Simulation summary

1. B5N4As (Imm2): HSE06 heat of formation -0.6 eV/atom
2. Sc3NiGa2Al3 (P31m), Hg substituting for Ga, 1 in 6: mBEEF (remark: doubtful: it includes the strain energy of another functional's geometry) substitution energy E<sub>sub</sub> 0.5 eV
3. ordered CdSe<sub>0.25</sub>S<sub>0.75</sub> (P-43m, #215): PBEsol (remark: doubtful) ε(0) 11
4. minium (lead tetroxide), Zr<sub>Pb</sub> (6-fold site), on 1 of 12 sublattice sites: HSE06 calculated widest gap in the density of states around E<sub>F</sub> 2.296 eV, calculated gap between the highest occupied and lowest unoccupied levels 2.296 eV; vs experimental value: Pb3O4 (P42/mbc): band gap = 2.1 eV (n-type)
5. tetragonal Cu2Ge2Pr (#139), (100)-oriented surface, 4.1 Å thick: SevenNet-l3i5 (machine-learned potential) specific surface energy 1.2 J m-2
6. yttrium silicide (Y<sub>3</sub>Si) (Pnma, #62), neutral V<sub>Y</sub> (3-fold site), 32-atom host supercell, Y-rich regime: PET-OMAD-S (machine-learned potential) formation energy E<sub>f</sub> 2.1 eV
7. RuNi intermetallic (P3m1, #156), (11-20) surface plane, 5.3 Å thick: PET-OMat-S (machine-learned potential) specific surface energy 2.6 J m-2
8. TiAl2 (I41/amd): optB88-vdW DOS within ~0.4 eV of E<sub>F</sub> 0.454 states/eV per atom
9. TaWSSe<sub>3</sub> (P-6m2, #187), neutral V<sub>Se</sub> (site 3 of 3), 36 atoms per supercell: r2SCAN+SOC DOS within ~0.4 eV of E<sub>F</sub> 0.389 states/eV per atom
10. magnesium silver titanium sulfide (MgAg<sub>2</sub>TiS<sub>4</sub>) (I-4, #82), P<sub>S</sub>, on 1 of 16 sublattice sites: LDA (remark: doubtful: the moment doesn't fit the electron count, so bands are partly filled on this k-mesh) total magnetization of the cell 0.831 μ_B, highest spin magnetic moment among all atomic sites 0.151 μ_B
11. RuIr<sub>2</sub>Cu<sub>2</sub>Al<sub>4</sub> intermetallic (I-4m2, #119), (100) surface plane, 8.1 Å thick: HSE12s electron work function 3.9 eV
12. barium zinc germanide (BaZnGe), (11-20)-cut slab, t ≈ 9 Å, outermost Ba atoms replaced with Sr: optB88-vdW ionization potential (IP) 3.2 eV
13. zinc tungsten fluoride (ZnWF<sub>6</sub>) (R-3, #148), Fe<sub>W</sub>, on 1 of 4 sublattice sites: HSE06 DOS within ~0.4 eV of E<sub>F</sub> 0.135 states/eV per atom, spin polarization near the Fermi level 100 %, total magnetization of the cell 10 μ_B, highest spin magnetic moment among all atomic sites 4.306 μ_B
14. Hf2Zr3Sb3 (P63/mcm), neutral H interstitial, 32-atom cell, from the pure elements: optB88-vdW (remark: doubtful: it includes the strain energy of another functional's geometry) formation energy E<sub>f</sub> -1.0 eV
15. Ti5Ge3 (P-31m), Bi substituting for Ge, 1 in 18: AM05 DOS within ~0.4 eV of E<sub>F</sub> 0.798 states/eV per atom
16. ordered Hf<sub>0.25</sub>Zr<sub>0.25</sub>Ti<sub>0.5</sub>N (R-3m, #166), neutral V<sub>N</sub> (next to 3 Ti and 3 Zr), 32-atom supercell, elemental reference states: r2SCAN formation energy E<sub>f</sub> 3.3 eV
17. magnesium iridium germanide (MgIrGe) (P-62m, #189): SevenNet-0 (machine-learned potential) G<sub>VRH</sub> 26.54 GPa, E<sub>VRH</sub> 74.71 GPa, elastic stiffness c11 197.1 GPa, elastic stiffness c12 115.2 GPa, elastic stiffness c13 113.8 GPa, elastic stiffness c33 146.9 GPa
18. ordered Hg<sub>0.4</sub>Zn<sub>0.6</sub>Te (R3m, #160): PET-OMAD-S (machine-learned potential) mean atomic volume 31 Å³/atom
19. MoB3 (R-3m), Al substituting for B, 1 in 24: TM (remark: doubtful: it includes the strain energy of another functional's geometry) substitution energy E<sub>sub</sub> 3.4 eV
20. Ag2GaAl6 (C2/m), (100) surface, 12.7 Å film: WC electron work function 4.0 eV
21. barium copper oxide (Ba<sub>2</sub>Cu<sub>2</sub>O<sub>3</sub>), (100)-cut slab, approximately 13 Å thick, indexed in the unit cell of the ordered structure: r2SCAN electron affinity (EA) 1.4 eV
22. Ni2AuIn4 (R-3m), (10-11) surface, 10.7 Å film: r2SCAN specific surface energy 0.9 J m-2
23. Hf<sub>3</sub>IrAu<sub>2</sub>Al<sub>3</sub> intermetallic (P-62m, #189), (10-10) surface plane, 5.8 Å thick: r2SCAN calculated bandgap 0.0 eV
24. strontium aluminum oxide (Sr<sub>3</sub>AlO) (Pm-3m, #221), N<sub>O</sub>, on 1 of 8 sublattice sites: TASK DOS within ~0.4 eV of E<sub>F</sub> 0.651 states/eV per atom
25. Sr2ScO3Cl (P4/nmm), neutral Cu interstitial, 28-atom cell, from the pure elements: PET-OMat-S (machine-learned potential) formation energy E<sub>f</sub> 3.3 eV
26. Sb<sub>8</sub>Se<sub>3</sub> (C2/m, #12), Te<sub>Se</sub> (3-fold site), on 1 of 9 sublattice sites: r2SCAN+D3(BJ) a 7.287 Å, cell length b 4.213 Å, cell length c 21.29 Å, average distance from the dopant site to its 3 nearest neighbors 3.008 Å, volumetric strain based on volume per atom 1.110 %
27. NdSF (P4/nmm), (100) surface, 9.7 Å film: PBEsol nearest-neighbor distance averaged over all atoms 2.527 Å, film thickness t from the outermost nuclear positions 9.734 Å, smallest interatomic separation 2.267 Å
28. Mg<sub>3</sub>Y<sub>3</sub>Zn<sub>2</sub>Al intermetallic, (10-10)-cut slab, slab thickness of about 13 Å, indexed in the ordered cell, Y atoms nearest the surface replaced with Gd: r2SCAN DOS within ~0.2 eV of E<sub>F</sub> 0.630 states/eV per atom, spin polarization near the Fermi level 8.44 %, highest spin magnetic moment among all atomic sites 7.412 μ_B
29. thallium zirconium bromide (Tl<sub>2</sub>ZrBr<sub>6</sub>) (C2/m, #12), Cd<sub>Tl</sub>, on 1 of 8 sublattice sites: PBEsol substitution energy E<sub>sub</sub> 1.5 eV
30. Cd<sub>4</sub>O<sub>2</sub>SeS (I-4, #82): mTASK calculated bandgap 1.5 eV
31. scandium molybdenum nitride (Sc<sub>3</sub>MoN<sub>4</sub>) (P2/c, #13), (110) surface plane, 7.9 Å thick: PBEsol DOS within ~0.2 eV of E<sub>F</sub> 0.266 states/eV per atom
32. Y<sub>2</sub>ZnIn intermetallic, (110)-cut slab, t ≈ 8 Å, outermost In atoms replaced with Cd: PBEsol calculated bandgap 0.0 eV